Calculated properties

Pt3LaB (P4mm)
functional: r²SCAN
DOS(EF) (with SOC): 0.12 per eV per atom
cohesive energy including spin-orbit coupling: 6.03 eV/atom

rooseveltite (BiAsO4)
functional: r²SCAN shifted to the HSE06 gap
refractive index in the long-wavelength limit: 2.08
electronic part of the relative permittivity (εel): 4.33
real refractive index (589 nm): 2.13
long-wavelength Δn: 0.055
Δn(589 nm): 0.058
νd: 29
experiment: refractive index 2.2 (rooseveltite, at 589 nm)

Pd5Ni5Fe2 (C2/m)
functional: r²SCAN
plasma frequency ωp: 5.11 eV
Fermi-surface rms average of vF: 4.46 ×10⁵ m/s
product of resistivity and mean free path: 11.9 ×10⁻¹⁶ Ω m²
lowest free-carrier plasma energy: 4.96 eV
maximum Drude plasma frequency: 5.23 eV
ρ × λ (best axis): 10.4 ×10⁻¹⁶ Ω m²

K3Na3Nb8O35P5 (R32)
functional: r²SCAN
dNN(P–O): 1.50 Å
dNN(Nb–O): 1.88 Å
dNN(Na–O): 2.34 Å
dNN(K–O): 2.82 Å

SnInNaSe4 (I-4)
functional: r²SCAN+SOC
r2SCAN+SOC band gap: 1.92 eV

Pt2CoSc (P4/mmm)
functional: r²SCAN
R(450 nm): 60 %
R(550 nm): 56 %
R(633 nm): 53 %
R(650 nm): 53 %

Al2Zn2Ti3 (Immm)
functional: r²SCAN
logarithmic volume derivative of the magnetic moment: 6.57
bulk modulus under hydrostatic loading: 113 GPa

Au6Ca5Sr (Cmmm)
functional: r²SCAN
second-order elastic constant C11: 82.8 GPa
second-order elastic constant C12: 35.9 GPa
second-order elastic constant C13: 40.8 GPa
second-order elastic constant C22: 83.0 GPa
second-order elastic constant C23: 39.9 GPa
second-order elastic constant C33: 80.2 GPa

AlInN2 (Pmc21)
functional: r²SCAN shifted to the HSE06 gap
real part of the refractive index for E ∥ a at 589 nm: 2.34
b-axis refractive index at 589 nm: 2.38
refractive index for 589 nm light polarised parallel to the c-axis: 2.39

CoMg (Fd-3m)
functional: r²SCAN+SOC
magnetic polarization J (spin only): 0.61 T

Sc2N (R-3m)
functional: r²SCAN
imaginary part of the dielectric constant due to interband transitions at 3 eV: 5.5
imaginary part of the dielectric constant due to interband transitions at 5 eV: 6.1

AlGaMg6 (P4/mmm)
functional: r²SCAN
shear elastic modulus: 26.0 GPa
Young's modulus: 66.0 GPa
ν: 0.27
volumetric mass density: 2.47 g/cm^3
bulk modulus under hydrostatic loading: 47.8 GPa
universal anisotropy index A^U: 0.15

C2H8N10O2 (P21/c)
functional: r²SCAN+rVV10
dNN(H–N): 1.03 Å
dNN(O–N): 1.29 Å
minimum N–N interatomic distance: 1.31 Å
dNN(C–N): 1.34 Å

Nb3Rb2O5Cl7 (C2/c)
functional: r²SCAN+SOC
spin splitting ΔEVB: 0.00 meV
VB spin-splitting coefficient α: 0.00 eV Å
spin-orbit-induced spin splitting in the conduction band: 0.00 meV
spin-splitting coefficient αCB: 0.00 eV Å

C18H17FN2O (P-1)
functional: r²SCAN+rVV10
2p orbital population per C atom (occupied states): 2.8
occupied C 2p band centre relative to the VBM: -5.57 eV
1s orbital population per H atom (occupied states): 0.7
occupied H 1s band centre relative to the VBM: -6.06 eV
2p orbital population per O atom (occupied states): 4.2
occupied O 2p band centre relative to the VBM: -5.16 eV

MnBaS2 (P4/nmm)
functional: r²SCAN+rVV10
EFG Vzz (Ba): 0.56 ×10²¹ V/m²
ηQ(Ba): 0.41
magnitude of e²qQ/h at the Ba site: 3.22 MHz
highest ν_NQR(Ba): 1.65 MHz
EFG Vzz (Mn): -0.124 ×10²¹ V/m²
ηQ(Mn): 0.81

Y4Pd3Cu (Pmm2)
functional: r²SCAN
dNN(Pd–Cu): 2.77 Å
minimum Pd–Pd interatomic distance: 2.89 Å
dNN(Y–Pd): 2.89 Å

Na3OsO4(OH)2 (P21/m)
functional: r²SCAN shifted to the HSE06 gap
589 nm refractive index for polarization 18° off the c-axis: 2.02
b-axis refractive index at 589 nm: 2.22
refractive index at 589 nm in a direction 46° from the a axis: 2.22

Cu2O5As (Pc)
functional: HSE06
calculated energy band gap: 1.3 eV

HgCuAg2Cl6 (P1)
functional: r²SCAN+rVV10 shifted to the HSE06 gap
calculated absorption threshold measured from the band-gap energy: 0.11 eV
E_onset (direct absorption, α = 10/μm): 2.23 eV
direct absorption coefficient at 589 nm: 0.00 per μm
ideal PCE at 0.5 μm absorber thickness (direct transitions only): 18.1 %

PtPd6Ta (I4/mmm)
functional: r²SCAN
second-order elastic constant C11: 288 GPa
second-order elastic constant C12: 171 GPa
second-order elastic constant C13: 166 GPa
second-order elastic constant C33: 273 GPa
second-order elastic constant C44: 103 GPa
second-order elastic constant C66: 108 GPa

Ti2CN (P4/mmm)
functional: r²SCAN
small-sphere absorption in water over the 400–700 nm range: 15 μm²/μm³
small-sphere absorption in water over the 700–1350 nm range: 12 μm²/μm³

Co2P3O10 (C2/c)
functional: r²SCAN+U
⟨μ_spin(Co)⟩ including induced moments: 3.5 Bohr magnetons

Sn4AuAg2 (C2/m)
functional: r²SCAN
EFG Vzz (Ag): 1.14 ×10²¹ V/m²
ηQ(Ag): 0.38